Calculations on a free-standing (011) film of 8 cation layers cut from polar orthorhombic (Pca21) HfO2 (polar axis c, with 3 × (O replaced by NH) on each face per 37 Å² cell) with HSE06 on r2SCAN+rVV10 geometries (remark: not checked against measurements) yield an energy of the crystal that it was cut from relative to the bulk monoclinic (P21/c) phase of 72.4 meV per cation.
Calculations on an isolated slab with 8 metal-atom layers built from bulk ferroelectric Pca21 Hf0.5Zr0.5O2 in the (011) orientation (polar axis c, Hf and Zr in alternate planes, with 1 × (O²⁻ added on the positive face and O²⁻ taken off on the negative face) per 37 Å² cell) with HSE06 on r2SCAN+rVV10 geometries (remark: not checked against measurements) yield an energy of the crystal that it was cut from relative to the bulk monoclinic (P21/c) phase of 66.5 meV per cation.
With PBEsol on r2SCAN+rVV10 geometries, we obtain for a slab model of the cubic ZrO2 (111) surface (Fm-3m, free-standing, 4 cation layers) (adsorbate-free, no symmetry breaking allowed) (remark: not checked against measurements) an energy of the crystal that it was cut from relative to the bulk monoclinic (P21/c) phase of 143.3 meV per cation.